Simulation summary

compound	space group	system	functional	remark	result
RbMnVCl6 (11-20)	P312	9.5 Å slab	HSE06	doubtful: the cells may differ in a second way, such as a distortion that only some of them made, so their differences needn't come from the stated change	E_vac − E_VBM 7.46 eV
ScHf5N5	P-1	-	optB88-vdW	-	D(E) averaged from about 0.4 eV below to about 0.4 eV above E_F 0.329 states/eV per atom
cesium lead triiodide	Cmcm	V_Cs^× defect, 30-atom supercell, referenced to the pure elements	r2SCAN+rVV10	doubtful: it includes the strain energy of another functional's geometry	formation energy 4.64 eV
MgY4Rh5	P4/mmm	-	PBEsol	-	D(E) averaged from about 0.4 eV below to about 0.4 eV above E_F 0.427 states/eV per atom
CoPTe	Pbca	-	HSEsol	-	cell volume per atom 16.2 A^3/atom
TlHgInBr5Cl	P1	-	LAK	doubtful	electron band mass 0.90 m_e
InCuBi	F-43m	-	r2SCAN	-	computed E_g 0.00 eV
Cu4TlIn3Te8	C2	-	r2SCAN	doubtful: it includes the strain energy of another functional's geometry	E_f -0.32 eV per atom
Ba2MgF6 (100)	I4/mmm	4.0 Å slab	HSE06	-	surface energy γ 0.34 J m⁻²
SrRhF6 (11-20)	R-3m	7.2 Å slab	r2SCAN+D3(BJ)	-	E_vac − E_VBM 7.82 eV
BaBi3	Pm-3m	Sb_Bi defect, substitution level 1/24	r2SCAN+SOC	-	substitutional energy 0.11 eV
Rb2KAg3C6	C2/m	-	r2SCAN	-	E_f 0.26 eV per atom
Ni5GaAs	P4/mmm	Si_As defect, substitution level 1/4	PBEsol	-	substitutional energy -0.43 eV
Ag2BiAlS4	Pmn2_1	-	HSE06	-	computed widest gap in the density of states around E_F 2.035 eV; computed energy gap between occupied and unoccupied states 2.035 eV
C54 TiSi2	Fddd	Ca substituting for Ti, 1 in 12	PBEsol	-	substitutional energy 3.48 eV
Zr3TiS8	R-3m	nanosheet, 1 ML	MS-PBEl	-	computed E_g 1.01 eV